ωB97M-V//ωB97X-D3(BJ) predicts that the gas-phase dissociation ZrCp(NMe2)2⁻ → Zr(NMe2)2⁻ + Cp (remark: not checked against measurements; a ground state's spin is unsure; more diffuse functions might bind the anion more; the ion is at best metastable) has a dissociation energy at 0 K of 4.14 eV.
ωB97M-V//ωB97X-D3(BJ) predicts that the dissociation of gaseous TeH(NCO)⁺ into Te(NCO) and H⁺ (remark: not checked against measurements) has a dissociation energy at 0 K of 7.26 eV.